Simulation summary

When a surface Hf atom (bonded to 4 F and O, and to N of the adsorbate; 0.1 Å above the adsorbate-free surface's top heavy atom) beside intact adsorbed Hf(NEtMe)4 on monoclinic HfO2 (-111) surface after fluorination (18.3 × 10¹⁴ F atoms/cm²) (surface coverage 0.76 nm⁻²) is calculated with r²SCAN on r²SCAN+rVV10 geometries (remark: the surface is metastable, as it has a lower form; a bond of the surface opens; less sure, as electrons probably drifted into a level that the hole pulls down), the QTAIM charge of Hf in the presence of the core hole, including the hole's charge is 2.77 e.